Calculated properties

clean RuAl(110), ordered monolayer of the carboxylic acid C7HF5O2 (R-COOH → RCOO* + ½ H2, R = pentafluorophenyl), 3.19 molecules per nm², 2 per cell | r2SCAN+rVV10 on rev-vdW-DF2 geometries (remark: not checked against measurements; r2SCAN+rVV10's magnetism here may be an artefact) | energy of reaction per attached molecule starting from the unfunctionalised substrate and the gas (negative if downhill): -1.87 eV | work function of the surface without the monolayer: 4.82 eV